Calculated properties

| formula | system | theory | remark | segregation energy at the most stable site, relative to a substitutional site in bulk CoSi2 (negative = favorable segregation) [eV] |
|---|---|---|---|---|
| Sb substituting for Si at the coincidence interface of Si-terminated CoSi2(111) with N-terminated wurtzite AlN(000-1) | one solute atom per 1.10 nm², matched at 9:13 surface cells, rotated by 13.9°, AlN strained by 0.7% and 0.7% | DFT-r2SCAN | not checked against measurements; an idealized interface, with no sites tried inside the AlN | -1.18 |